Formula & Symmetry & System & Theory & Hole conductivity effective mass (directional harmonic mean) [m_e] \\
\hline
Hf2S6Ti & No. 12 & -1% equibiaxial strain in (001) & LAK & 0.689 \\